Simulation summary

Rb$_3$K$_3$TeS$_2$Se$_3$ in R3, rhombohedral, uniaxial strain ∥ [1-100]: -0.75%
functional: PBEsol
energy difference ΔE with respect to the unstrained lattice: 0.135 meV atom⁻¹
uniaxial stress (+ tensile, − compressive): -0.162 GPa

NaSrAlH6 in F-43m, +3% shear strain between [001] and [110]
functional: PBEsol
energy difference ΔE with respect to the unstrained lattice: 0.823 meV atom⁻¹
shearing stress (τ): 0.810 GPa